Simulation summary

bixbyite In2O3 in Ia-3, Al on In's site next to N on O's site, charge 0, spin 1/2, on the In site with 6 O at a mean 2.18 Å, about C1 symmetry, nucleus: In with 5 O at 2.14 to 2.29 Å and 1 N at 2.22 Å, 2.22 Å from the atom with the most spin by HSE06 (remark: the isotropic part lacks core polarization) => isotropic part of the ¹¹⁵In hyperfine interaction -180 MHz, axial hyperfine parameter b for indium-115 (with A∥ = a + 2b) -3.49 MHz